When Ru(acac)3 adsorbed on Ru(0001) precovered with 3.8 NH per nm² (1.59 nm² cell, acac: acetylacetonate) is calculated with rev-vdW-DF2, the shortest bond from adsorbate Ru to surface Ru is 3.12 Å, the shortest bond from adsorbate C to surface Ru is 2.14 Å, the shortest bond from adsorbate O to surface Ru is 2.08 Å, the longest C-C bond length within the adsorbate is 1.52 Å, the longest Ru-O bond length within the adsorbate is 2.10 Å and the longest C-O bond length within the adsorbate is 1.45 Å.
We ran r2SCAN + Boltzmann transport with a constant mean free path on Nb₇Ru₆B₈ (space group P6/m, #175) (geometry optimized at the r²SCAN level) (remark: this method missed its lab check; the bands' parts of the mean Hall coefficient nearly cancel, so unequal scattering could change even its sign; so anisotropic that a polycrystal's value can lie far from the mean) and found that its apparent carrier density from the size of the mean Hall coefficient at 295 K is 5.07 ×10²² cm⁻³ and its Hall mobility at 295 K per nm of mean free path is 0.532 cm²/(V s).
When the band of the antisymmetric Ge-H stretch of GeH3 bonded to Si (one mode per cell) at the reacting site after the step GeH4(g) → GeH3* + H* (at the two atoms of one dimer (bare Si and bare Si)) on clean Si0.5Ge0.5(001)-2×1 (simulation cell of 2.5 nm²) is calculated with r2SCAN+rVV10 (remark: the product may have lower forms), the mean length of the stretching bonds is 1.529 Å and the Cartesian force constant between the bond's two atoms (along the bond) is 15.7 eV/Å².
We ran transition-state theory on ωB97M-V//r2SCAN+rVV10 on the reaction Ru(tmm)(CO)3 → RuC7H6O3* (in which the surface's Si-N bond parts; Ru(tmm)(CO)3 = tricarbonyl(trimethylenemethane)ruthenium) on a-Si₂N₂O surface with 1.7 NH₂ nm⁻², 3.4 OH nm⁻² and 3.4 NH nm⁻² (supercell area 1.18 nm², p_gas = 10 Pa) (remark: r2SCAN+rVV10 missed its lab check on sticking probabilities; its edge-sharing tetrahedra may be unusually reactive; one patch of a glass that a learned potential made; the slab has a lower form; with estimated vibrations) and found that its log10 of the net rate per site in s⁻¹, ignoring competing reactions (150 °C) is -20.8, its log10 of the net rate per site in s⁻¹, ignoring competing reactions (250 °C) is -17.0, its log10 of the net rate per site in s⁻¹, ignoring competing reactions (350 °C) is -14.3 and its log10 of the net rate per site in s⁻¹, ignoring competing reactions (450 °C) is -12.4.
We ran DFT (r2SCAN) on an In atom (bonded to 6 O; 3.97 Å from the defect) at an O vacancy holding one H (charge +1; as H on metal; the missing O was bonded to 3 Ga; nearest metals Ga at 1.9 Å, Ga at 2.1 Å, Ga at 2.3 Å, In at 3.0 Å and Ga at 3.4 Å) in indium gallium oxide (amorphous, 1 In per 5 Ga) (remark: not checked against measurements; a learned potential made the glass; without the cell's charged background, about 0.2 eV higher per unit of positive charge; with the core hole its sign may differ) and found that its initial-state In 1s binding-energy shift (relative to its element's mean in the defect-free film) is -0.57 eV and its initial-state In 1s binding-energy shift (relative to the same atom without the defect) is 0.01 eV.
We ran r2SCAN ΔSCF on an O atom (bonded to 1 Hf at 2.10 Å and 2 Zr at 2.12 to 2.17 Å; 3.9 Å into the orthorhombic Hf0.5Zr0.5O2 from the electrode's outer plane that the polarization points away from) in a stack of orthorhombic Hf₀.₅Zr₀.₅O₂ film between (001)-oriented tungsten electrodes (remark: atoms' shifts narrowly missed their lab check; one small model of the interface; the shift's zero is unsure by a few tenths of an eV) and found that its core-level O 1s binding-energy shift (relative to the mean line 3 to 5.5 Å from the metal in the orthorhombic Hf0.5Zr0.5O2) is -0.50 eV.
We ran r2SCAN+rVV10//rev-vdW-DF2 on the dissociation of Mo((CH₃)₃CN)* into Mo* and (CH₃)₃CN* on Si-terminated Mo₃Si(110) (remark: this method puts whole depositions too far uphill) and found that its reaction energy (each species adsorbed separately) is 0.60 eV.
We ran a collision-limit estimate on CCSD(T)//PBE0-D3(BJ) with Lindemann falloff on the gas-phase reaction MoH2(EtCp)2 → MoH2(EtCp) + EtCp (remark: not checked against measurements; a ground state's spin is unsure; the products need a change of spin) and found that its log10 of an upper bound on the rate constant in s⁻¹ (300 °C, in 100 Pa of N2) is -24.2.
We ran CCSD(T)//ωB97X-D3(BJ) on gaseous GeH3(SH) (name: (sulfanyl)germane) (remark: not checked against measurements) and found that its vertical ionization energy is 9.74 eV and its adiabatic ionization energy is 9.47 eV.
When the reaction MoO2F2* + AlH2* → AlH2F* + MoO2F* on Mo(110) is calculated with harmonic transition-state theory on rev-vdW-DF2 (remark: this method missed its lab check on barriers; a lower path, on which other bonds change too, may exist), the log10 of the forward rate constant in s⁻¹ (200 °C, per site at unit coverages) is 6.9, the log10 of the forward rate constant in s⁻¹ (300 °C, per site at unit coverages) is 7.9, the log10 of the forward rate constant in s⁻¹ (400 °C, per site at unit coverages) is 8.5 and the log10 of the backward rate constant in s⁻¹ (300 °C, per site at unit coverages) is -1.8.
We ran r2SCAN with semicore states on a Ga atom (bonded to 4 O at 1.82 to 1.88 Å) (the lower in coupling of 2 such) in low-density amorphous InGaZnO₄ (4.75 g/cm³) (sample 7, generated by quenching, no defect introduced) (remark: such values missed their lab check; a learned potential made the glass) and found that its quadrupole coupling C_Q of ⁷¹Ga is -11.3 MHz.
We ran DFT (r2SCAN) on C at the Cu(111)/Ta₂N(0001) coincidence interface (trigonal Ta₂N, Ta-terminated) (Γ = 1/0.72 atoms/nm², 13:9 interface supercell, twisted by 13.9°, Ta₂N lattice strained -1.2% and -1.2%) (remark: not checked against measurements; an idealized interface, with no sites tried inside the Ta2N; the conductor would break within itself first) and found that its free-surface segregation energy from an interstitial site in bulk Cu (negative if bound) (solute on the Cu fracture surface) is -0.30 eV.
We ran transition-state theory on ωB97M-V//r2SCAN+rVV10 on the reaction OH* + CF3COOH → O2CCF3* + H2O on a-SiO₂ with an OH site density of 4.1 sites/nm² (supercell area 1.45 nm², p_gas = 10 Pa) (remark: r2SCAN+rVV10 missed its lab check on sticking probabilities; one patch of a glass that a learned potential made; the slab has a lower form) and found that its Arrhenius activation energy of the reaction from the adsorbed state (250 °C) is 1.13 eV, its log10 of the rate constant of the reaction from the adsorbed state in s⁻¹ (250 °C) is 0.7, its log10 of the reverse rate constant in s⁻¹ (250 °C) is 4.4 and its log10 of the reaction probability per collision (250 °C) is -8.6.
We ran DFT (r2SCAN) on an SnS-type monolayer of SnSe (in a form with no polar shift, on the polar form's lattice) (remark: not checked against measurements) and found that its energy relative to the polar form is 152.32 meV per 4-atom cell.
When the gas-phase reaction [La(OMe)3]2 → 2 La(OMe)3 is calculated with ωB97M-V//PBE0-D3(BJ) (remark: not checked against measurements), the dissociation enthalpy at 298 K is 207.7 kJ/mol, the Gibbs energy of reaction at 298 K and 1 bar is 153 kJ/mol, the Gibbs energy of reaction at 500 K and 1 bar is 113 kJ/mol and the Gibbs energy of reaction at 700 K and 1 bar is 73 kJ/mol.
When the extrinsic stacking fault (ESF) on (111) in BeTe (beryllium telluride) (space group F4̄3m, #216) is calculated with LDA on r2SCAN geometries, the step in an electron's potential energy across the fault (going towards the cation face) is -0.051 eV.